Computed values

Compound  Symmetry  Theory  Remark  Formation energy [eV atom⁻¹]
rhombohedral WSTe  R3m  DFT (PBE)  doubtful: it includes the strain energy of another functional's geometry  -0.4